BaCaMg2Bi4 intermetallic in Imma, #74; r2SCAN; E_form -0.70 eV per atom